First-principles data

TASK gives Si_C near the 4H-SiC(1-100)/SiO2 interface (z = 0.2 Å into a-SiO2 (z = 0 at interface 2), bonding neighbors: 1 O, 3 Si) (remark: one site in one model; its depth differs with its charge; the same calculation in HSE06 missed its lab check) a (+1/0) charge transition level above the VBM of 4H-SiC of 0.37 eV.